Simulation summary

| crystal | space group | case | method | result |
|---|---|---|---|---|
| In₄BiTe₃ | I4/mmm, No. 139 | point defect P_Te (site 1 of 2), substitution level 1/12 | PBEsol | density of electronic states g(E) within roughly 0.4 eV on either side of the Fermi level 0.346 states/eV per atom |
| Fe5Co6Al | C2/m | - | PBEsol | density of electronic states g(E) within roughly 0.4 eV on either side of the Fermi level 0.769 states/eV per atom; spin polarisation of the electronic states near the Fermi level -54.65 %; largest local magnetic moment (spin contribution) 2.781 μ_B |